Simulation summary

| Crystal | Space group | Case | Functional | Remark | Result |
|---|---|---|---|---|---|
| amorphous SiO2 containing one OH for every six silicon atoms (simulated as Si36O75H6) | - | reaction Si-O + H2 → Si-H + H-O of one molecule with one Si-O bond, single typical site: bond length 1.61 Å, Si under attack with 4 O neighbors, departing O with 2 Si neighbors and a bond angle of 134° | PBE0-D3(BJ) on r2SCAN+rVV10 geometries | barely checked against measurements; the glass is a bond-switching model; probably about 0.2 eV too low, to judge by coupled cluster on molecules | ETS (vs. free gas + empty glass) 2.58 eV; ETS − E(lowest state of the molecule beside the bond) 2.70 eV |
| monoclinic Ga2O3 | - | F substitutional on O paired with the H interstitial, charge 0, on the O site with 3 Ga at 1.84 to 1.94 Å, atom: O with 3 Ga at 1.84 to 1.87 Å, 2.3 Å from the defect | r2SCAN meta-GGA | - | ground-state Bader charge of O -1.30 e; defect-induced change in the Bader charge on oxygen 0.00 e |
| amorphous In-Ga-Zn oxide (In:Ga:Zn = 1:1:4) | - | O atom (bonded to 1 In, 1 Ga and 1 Zn; 3.60 Å from the defect) at an O vacancy (charge 0; the missing O was bonded to 1 Ga and 2 Zn; nearest metals Zn at 1.5 Å, Ga at 1.6 Å, Zn at 1.8 Å, Zn at 3.4 Å and In at 3.6 Å) | LAK on r2SCAN geometries | such values missed their lab check; a learned potential made the glass | C_Q (e²qQ/h) of ¹⁷O 4.73 MHz |
| Au adatom on bare TiN(111), Ti-terminated | - | - | rev-vdW-DF2 | the same calculation in r2SCAN+rVV10 missed its lab check on barriers; the program warned about an electronic state | hopping diffusion barrier E_hop along the lowest-barrier direction 0.141 eV |
| the gas-phase dissociative ionization e⁻ + ScCl2(NHMe) → ScCl2⁺ + NHMe + 2 e⁻ | - | - | B2GP-PLYP-D3(BJ)//ωB97X-D3(BJ) | not checked against measurements | thermochemical threshold Eth(0 K) 11.30 eV |
| platinum incorporated at one Al lattice site 4.0 Å beneath the Al3Ta(110) surface (Al-terminated) | - | - | rev-vdW-DF2 | this method missed its lab check on pure metals | substitution energy E_sub (Pt on the Al site, elemental solid reference states) 0.00 eV |
| amorphous Al2O3 surface bearing 7.2 OH groups per nm² | - | reaction O-H* + Ru(EtCp)2 → O-Ru(EtCp)* + EtCpH (Ru(EtCp)2 = bis(ethylcyclopentadienyl)ruthenium) at a full inhibitor layer of bis(dimethylamino)dimethylsilane (bound by SiMe2(NMe2)2 + H* → SiC4H12N* + C2H7N; 1.8 per nm²), less one molecule per cell,, in-plane cell area 1.11 nm² | HSE06-D3(BJ)//r2SCAN+rVV10 | not checked against measurements; an unconfirmed saddle; one patch of a glass that a learned potential made; the slab has a lower form | apparent barrier (transition state vs. separated reactants) 0.92 eV; surface reaction barrier starting from the adsorbed state 2.20 eV; transition-state destabilization by the inhibitor (positive if raised), inhibited minus uninhibited surface at their respective best sites -0.04 eV |
| monoclinic Hf1 O2 | P21/c | monoclinic baddeleyite phase, a < b < c, β = 100°, strained along the (100) normal, all other strain components zero | r2SCAN meta-GGA | - | small-strain longitudinal modulus 365 GPa |
| the reaction CH2CNH* → CH2CN* + H* on Ni-terminated δ-Ni2Si(100) (axes b < a < c) | - | - | r2SCAN+rVV10//rev-vdW-DF2 | not checked against measurements | ΔE_rxn (species adsorbed separately) 0.03 eV |
| amorphous oxide with a metal composition of In:Ga:Zn = 2:1:1 | - | Zn atom (bonded to 4 O; 3.99 Å from the defect) at interstitial H (charge -1; as a hydroxyl; nearest metals In at 2.6 Å, Zn at 2.6 Å, In at 2.6 Å, In at 2.6 Å and Zn at 2.7 Å) | r2SCAN meta-GGA | not checked against measurements; a learned potential made the glass; it may ionize in a larger cell; metals trap two of the electrons, and in HSE06 such forms are almost never as stable as charge +1; without the cell's charged background, about 0.2 eV higher per unit of positive charge; with the core hole its sign may differ | initial-state Zn 1s core-level binding energy shift relative to the Zn average in the defect-free film 0.00 eV; defect-induced initial-state shift in the Zn 1s binding energy of the same atom 0.17 eV |
| H-adsorbed Al(110) (θ = 4.4 H/nm², initially adsorbate-free surface) | - | reaction 1/2 H2(g) → H(surface), 0.90 nm² slab cell | RPBE//r2SCAN+rVV10 | r2SCAN+rVV10 missed its lab check; a rebuilt layer, which a real surface needn't reach | average reaction energy from zero to this coverage 0.11 eV; coverage-averaged reaction energy, 2.2 nm⁻² → this coverage 0.08 eV |
| CH3C(CH2)CH3 on the Al/Co-terminated (110) surface of CoAl | - | - | r2SCAN+rVV10//rev-vdW-DF2 | the same calculation in rev-vdW-DF2 missed its lab check; the slab's lower magnetic state isn't used | adsorption energy E_ads (negative = bound) -1.47 eV; ΔE_form (ref. CH4(g) and H2(g)) 2.23 eV |
| the aqueous cleavage of the Ge-N bond of Ge(OH)3-NHGeH3 (a cluster model of germanium oxynitride) by acid hydrolysis with H3O⁺ | - | 3 further explicit waters, etchant at 1 mol/L, associative path | ωB97M-V/C-PCM//B3LYP-D4 | this method missed its lab check | effective activation Gibbs energy at 25 °C (maximum rise above the lowest preceding minimum, reactants included) 54.5 kJ mol⁻¹; lg(k/s⁻¹) per bond from Eyring theory at 25 °C and c(etchant) = 1 mol/L 3.3 |
| clean (111)-oriented platinum surface | - | one impact of a neutral 6.8 eV Xe atom, incidence angle 45° from the surface normal, impact parameters 1.61 and 0.84 Å to two top-layer Pt atoms, slab at 0 K | r2SCAN molecular dynamics | not checked against measurements; one trajectory, not a mean | KE of reflected Xe 4.62 eV; Xe energy retention on reflection 67.9 %; polar emission angle of reflected xenon, measured from the target normal 64 deg; angle between the incoming and outgoing velocity vectors of the reflected xenon 71 deg |
| SiMe2Cl2 adsorbed on a free monolayer of MoS2 | - | intact molecule, surface coverage 0.72 nm^-2 | rev-vdW-DF2//r2SCAN+rVV10 | not checked against measurements | adsorption energy (negative if bound) -0.37 eV |
| a free-standing (100) film of 8 cation layers cut from tetragonal (P42/nmc) Hf0.5Zr0.5O2 | - | indexed on a 3.6 × 3.6 × 5.2 Å cell, Hf and Zr in alternate planes, with 1 × (O replaced by 2 F) on each face per 37 Å² cell | r2SCAN on r2SCAN+rVV10 geometries | not checked against measurements | polymorph energy of the bulk from which the slab was cut, measured from the monoclinic (P21/c) bulk 113.7 meV per cation |
| the gas-phase ligand exchange Ir(acac)(CO)2 + AlH3 → IrH(CO)2 + AlH2(acac) | - | acac: acetylacetonate | ωB97X-D3(BJ) | - | ΔSTS (298 K, 1 bar, singlet, step 2 of 2, vs. separated reactants) -151.3 J/(mol K); ZPE correction to the TS enthalpy relative to the isolated reactants (singlet surface, step 2 of 2) 10.3 kJ mol⁻¹ |
| adsorbed SiH3Cl on tetragonal MoSi2(112) (Si termination, 12.1 O/nm² preadsorbed) | - | slab cell with a surface area of 1.24 nm² | r2SCAN+rVV10//rev-vdW-DF2 | the same calculation in rev-vdW-DF2 missed its lab check on clean surfaces; the surface itself rearranges; the layer has a lower arrangement that the search missed; may include a further rebuilding of the surface; it binds differently on the clean surface | change in adsorption energy relative to the clean surface (positive = weaker binding) -0.23 eV |
| zinc-blende BN | - | O interstitial, neutral defects, 1 × 10²⁰ cm⁻³, 300 K, RTA | r2SCAN + T-matrix and Boltzmann transport | this method missed its lab check | frequency at which the cumulative κL reaches 50% of its total 7.3 THz; phonon mean free path at 50% cumulative thermal conductivity 230 nm |
| quartz (SiO2) | P3221 | B substitutional on Si paired with the Cu interstitial, charge -1, spin 1/2, about C2 symmetry, nucleus: Cu with 2 O at 2.07 Å and 1 Si at 2.34 Å, part of the defect and with the most spin | HSE06 hybrid DFT | transition-metal guests' couplings missed their lab check; this charge is never the stable one; much of the isotropic part may be the PAW potential's error; the orbital term is left out, and may be large | Fermi contact contribution to the ⁶³Cu hyperfine coupling 3214 MHz |
| Cu2O(100) with 5.6×10¹⁴ cm⁻² bridging OH (copper native oxide model) | - | reaction O-H* + Mo(NMe2)4 → O-Mo(NMe2)3* + HNMe2 (Mo(NMe2)4 = tetrakis(dimethylamido)molybdenum), in-plane cell area 1.43 nm² | optB88-vdW//r2SCAN+rVV10 | not checked against measurements | reaction energy from the separated reactants to the adsorbed products -1.75 eV; ΔE, separated reactants → separated products -1.26 eV; gaseous product desorption energy 0.50 eV |
| sphalerite-structure Al0.75Sc0.25N:Gd (8.33 at.% of cations) | - | zero pressure, one Al32Sc12Gd4N48 SQS | HSE06 on r2SCAN+rVV10 geometries | this method missed its lab check; 4f levels left out | calculated Eg (counting any defect levels) 3.8 eV |
| Al(N(CH3)2)3/NiAl(110) (Al/Ni-terminated) | - | - | r2SCAN+rVV10//rev-vdW-DF2 | the same calculation in rev-vdW-DF2 missed its lab check on binding energies | ΔG_ads (harmonic approximation, 200 °C, 10 Pa) -1.23 eV; ΔG_ads (harmonic approximation, 300 °C, 10 Pa) -0.92 eV; ΔG_ads (harmonic approximation, 400 °C, 10 Pa) -0.61 eV |
| Hf-substituted perovskite CaTiO3 (5 Hf on Ti sites per 8 formula units) | - | one SQS supercell relaxed to zero stress, P1 symmetry | r2SCAN+rVV10 | not checked against measurements | largest oxygen shift from the ideal position 0.67 Å |